La3ZnO (Pm-3m) | SG4 | longitudinal speed of sound in a polycrystal: 4.171 km/s | transverse speed of sound in a polycrystal: 2.337 km/s | elastic Debye temperature: 267.8 K
La6SbAs2Te3 (C2/m) | DFT (PBEsol) | longitudinal speed of sound in a polycrystal: 4.097 km/s | transverse speed of sound in a polycrystal: 2.272 km/s | elastic Debye temperature: 238.8 K